compound	symmetry	functional	result
Ca2BiScO6	P21/c	r²SCAN	ΔHf -2.68 eV per atom
titanium tantalum nitride (TiTaN2)	#166	revTPSS	ΔHf -1.43 eV per atom
AgKLiS4Sb	#144	r2SCAN+rVV10	magnetic moment 0.00 μB/atom
CNb3Si3W2	#193	r²SCAN	ΔHf -0.53 eV per atom